First-principles data

monoclinic HfO$_2$ [P2$_1$/c, #14], F interstitial paired with a Lu atom occupying a Hf lattice site, charge -2, atom: Lu with 7 O at 2.17 to 2.41 Å and 1 F at 2.44 Å, part of the defect by r²SCAN => net Bader charge on Lu in the ground state 2.22 e